Calculated properties

crystal, case, functional, remark, Arrhenius activation energy of the forward reaction at 250 °C [eV], log10(k_f/s⁻¹) at 250 °C, log10 of the backward rate constant (s⁻¹) at 250 °C, "E_a for desorption of the gaseous product (Arrhenius, 250 °C) [eV]", "lg(k_des/s⁻¹) for gaseous product desorption, T = 250 °C"
amorphous HfO2 with 6.7×10¹⁴ OH/cm², "reaction C8H17S* + H* → OctSH at a full inhibitor layer of 1-octanethiol (bound by OctSH + OH* → C8H17S* + H2O; 4.2 per nm²), 1.19 nm² surface unit cell", transition-state theory on optB88-vdW//r2SCAN+rVV10, r2SCAN+rVV10 missed its lab check on layers' densities and losses; one patch of a glass that a learned potential made, 0.51, 8.5, 4.3, 1.79, 2.7